Simulation summary

Sn2SiGeO8 (Imm2) by PBEsol => compression modulus 209 GPa
CdZn2F2Br4 (I4/mmm, tetragonal) by PET-MAD-S 1.6 (machine-learned potential) => compression modulus 39 GPa
Ba4SeS7 (P1) by LDA => compression modulus 44 GPa
Al2Ga2As3Sb (Pmm2, orthorhombic) by PET-OMAD-S (machine-learned potential) => compression modulus 61 GPa
NbTiN2 (Pmm2, orthorhombic) by PET-OMat-S (machine-learned potential) => compression modulus 275 GPa
ZrHf2CN2 (Pm, monoclinic) by PET-OMat-S (machine-learned potential) => compression modulus 240 GPa
SnGe2SiO8 (Pmmm, orthorhombic) by PBE => compression modulus 209 GPa
VTaTi2O8 (P1, triclinic) by SevenNet-0 (machine-learned potential) => compression modulus 182 GPa
Al4GaP4As (R3m, rhombohedral) by PET-MAD-S 1.6+D3(BJ) (machine-learned potential) => compression modulus 79 GPa
Pb2Si3Ge5 (Cm, monoclinic) by PET-OMat-S (machine-learned potential) => compression modulus 52 GPa
lonsdaleite (C) (P63/mmc, hexagonal) by PET-OMat-S (machine-learned potential) => compression modulus 426 GPa; vs experiment: C (cubic, Fd-3m): bulk modulus = 442 GPa (298 K)
LaSi2NbO8 (I-4m2, tetragonal) by MACE-MPA-0 (machine-learned potential) => compression modulus 163 GPa
Pt3Sr2BaSb3 (R32, rhombohedral) by PET-MAD-S 1.6 (machine-learned potential) => compression modulus 64 GPa
InAlPSb (P3m1) by PET-OMAD-S (machine-learned potential) => compression modulus 56 GPa
Co4Fe (I4/mmm, tetragonal) by SevenNet-0 (machine-learned potential) => compression modulus 165 GPa
Al3Ga3As2PSb3 (P31m, trigonal) by PET-MAD-S 1.6+D3(BJ) (machine-learned potential) => compression modulus 64 GPa